Ru(0001) with 6.0×10¹⁴ Cl/cm² on its terrace, etch step *RuO + *Cl → RuOCl(g) (the Ru is an adatom, and takes Cl from the terrace), 1.01 nm² slab cell
functional: rev-vdW-DF2//r²SCAN+rVV10
remark: not checked against measurements; a structure isn't fully relaxed; its electronic state is in doubt; other bonds change too; the open-shell product is less sure; the product is barely a minimum
overall barrier (largest rise from any state to a later one, desorption included): 4.39 eV

the Σ41 (443)[1-10] symmetric tilt grain boundary in CsCl-type RhAl
functional: RPBE
remark: not checked against measurements; a lower structure may exist
work of separation: 2.53 J/m²

F⁺ fragment ion production via e⁻ + GaFCl → GaCl + F⁺ + 2e⁻ in the gas phase
functional: CCSD(T)//ωB97X-D3(BJ)
remark: not checked against measurements
thermochemical threshold energy at 0 K: 20.40 eV

the gas-phase dissociative electron attachment e⁻ + PCl2(NCO) → PCl(NCO)⁻ + Cl
functional: r²SCAN-D4//ωB97X-D3(BJ)
remark: not checked against measurements
thermochemical threshold energy at 0 K: 1.73 eV